Simulation summary

| Formula | System | Method | Remark | Result |
|---|---|---|---|---|
| Se-S-As glass (30 at.% S and 10 at.% As, balance Se) | - | r2SCAN | a learned potential made the glass | dielectric constant κ (static) 7.633 |
| O-Si-N glass (36.4 at.% Si and 18.2 at.% N, balance O) | Cu_{Si} | HSE06 | this method missed its lab check in oxides; a learned potential made the glass; HSE06 spreads holes too much in silica | site-to-site standard deviation of the vertical transition level (-1 → -2) relative to the valence band maximum 0.71 eV; site-to-site standard deviation of the vertical transition level (-2 → -1) relative to the valence band maximum 0.51 eV |